DFT results

[r2SCAN] KBiZn4O7 [P63mc]: electron density of states mass = 0.11 m_e, effective density of conduction states at 300 K = 8.9e+17 per cm³, distance to the next conduction band = 1.28 eV, hole mass = 3.0 m_e, hole density of states mass = 9.0 m_e, effective density of valence states at 300 K = 6.7e+20 per cm³
[r2SCAN] NaPbO(AsO4) [C2/c]: electron density of states mass = 0.45 m_e, effective density of conduction states at 300 K = 7.7e+18 per cm³, distance to the next conduction band = 2.63 eV, hole mass = 3.9 m_e, hole density of states mass = 7.1 m_e, effective density of valence states at 300 K = 4.7e+20 per cm³
[r2SCAN] tetragonal Na2 Np1 O6 Ti1 [#99]: electron density of states mass = 3.4 m_e, effective density of conduction states at 300 K = 1.6e+20 per cm³, distance to the next conduction band of its spin = 0.15 eV, hole density of states mass = 37 m_e, effective density of valence states at 300 K = 5.7e+21 per cm³, distance to the next valence band of its spin = 0.42 eV
[r2SCAN] monoclinic K1 Na1 O5 Si2 [#14]: electron density of states mass = 0.48 m_e, effective density of conduction states at 300 K = 8.4e+18 per cm³, distance to the next conduction band = 0.81 eV, hole mass = 6.9 m_e, hole density of states mass = 7.3 m_e, effective density of valence states at 300 K = 4.9e+20 per cm³
[r2SCAN] rhombohedral F6 Fr2 Ga1 Na1 [#166]: electron density of states mass = 0.42 m_e, effective density of conduction states at 300 K = 6.8e+18 per cm³, distance to the next conduction band = 1.68 eV, hole mass = 11 m_e, hole density of states mass = 17 m_e, effective density of valence states at 300 K = 1.7e+21 per cm³
[r2SCAN] PaMoO5 [C2/c]: electron density of states mass = 7.3 m_e, effective density of conduction states at 300 K = 4.9e+20 per cm³, distance to the next conduction band of its spin = 0.00 eV, hole mass = 2.2 m_e, hole density of states mass = 4.9 m_e, effective density of valence states at 300 K = 2.8e+20 per cm³
[r2SCAN] cubic Li1 Na4 O12 Pu3 [#229]: electron density of states mass = 1.1 m_e, effective density of conduction states at 300 K = 2.8e+19 per cm³, distance to the next conduction band of its spin = 0.64 eV, distance to the conduction bottom of the other spin = 0.43 eV, hole mass = 4.9 m_e, hole density of states mass = 4.0 m_e
[r2SCAN] Rb2(O2)F2 [P21/c]: electron density of states mass = 12 m_e, effective density of conduction states at 300 K = 1.1e+21 per cm³, distance to the next conduction band of its spin = 0.00 eV, distance to the conduction bottom of the other spin = 4.29 eV, hole mass = 3.5 m_e, hole density of states mass = 18 m_e